Calculated properties

| Compound | Theory | Remark | Harmonic free energy of adsorption at 10 Pa and 200 °C [eV] | Harmonic free energy of adsorption at 10 Pa and 300 °C [eV] | Harmonic free energy of adsorption at 10 Pa and 400 °C [eV] |
|---|---|---|---|---|---|
| H2O adsorbed on Al-terminated Ni2Al3(10-11) | RPBE//rev-vdW-DF2 | the same calculation in rev-vdW-DF2 missed its lab check on binding energies | 0.66 | 0.87 | 1.08 |
| HCHO adsorbed on Al-terminated NiAl(100) | rev-vdW-DF2 | this method missed its lab check on binding energies | -1.40 | -1.14 | -0.88 |